Simulation summary

Formula, Symmetry, Case, lab value, Method, Remark, Result
wolframite InTaO4, P2/c, "point defect Nb_Ta, 1 in every 4 substituted", -, hybrid DFT (HSE06), -, "a 4.839 Å; lattice parameter b 5.796 Å; unit-cell edge length c 5.158 Å; doped-site bond distance d_avg, averaged over the 6 nearest neighbours 1.997 Å; ΔV/V (per-atom volumes) -0.091 %"
SrPb4Se5, Immm, "(010)-oriented surface, 12.2 Å thick", -, DFT (PBEsol), -, E_vac − E_VBM 4.38 eV
Zr3GeO8, I-42m, "point defect Re_Ge, 1 in every 4 substituted", -, DFT (r2SCAN), -, "a 5.033 Å; unit-cell edge length c 10.47 Å; doped-site bond distance d_avg, averaged over the 4 nearest neighbours 1.920 Å; ΔV/V (per-atom volumes) 0.530 %"
La2ZnPtO6, P21/c, "(010)-oriented surface, 5.7 Å thick", -, HISS, -, calculated Eg 1.45 eV
WAlO4, P21/c, "(010)-oriented surface, 9.0 Å thick", -, DFT (r2SCAN), -, surface energy per unit area 1.16 J m-2
Pt2NiCu9, P-3m1, -, -, DFT (PBEsol), -, calculated Eg 0.00 eV
Ge2SbAsF10, P1, -, -, LC-ωPBE, -, calculated Eg 10.85 eV
Co5B2Si, Fmmm, "point defect Pt_Co (3-fold site), 1 in every 20 substituted", -, DFT (r2SCAN), -, ΔE_sub 0.41 eV
WIr3, Pm-3m, "point defect V_Ir^0, cell size N_atoms = 32", -, DFT (PBEsol), -, average DOS within approximately ±0.4 eV of the Fermi level 0.693 states/eV per atom
stannite-type Cu2HgSnTe4, -, "vanadium substituting for Hg, 1 in every 4 substituted", -, SOGGA, "doubtful: the moment doesn't fit the electron count, so bands are partly filled on this k-mesh", net spin magnetization integrated over the cell 2.505 Bohr magnetons; largest atomic spin magnetic moment 2.230 Bohr magnetons
α-SrTa2O6, -, "point defect Ba_Sr, 1 in every 4 substituted", "undoped SrTa2O6 (orthorhombic, Pnma): band gap = 4.4 eV", GW (G0W0@r2SCAN), -, calculated widest band gap in the vicinity of the Fermi level 4.848 eV; calculated HOMO-LUMO gap 4.848 eV
Cu2Sn3, P63/mmc, "(0001)-oriented surface, 12.6 Å thick", -, DFT (PBEsol), -, surface energy per unit area 0.75 J m-2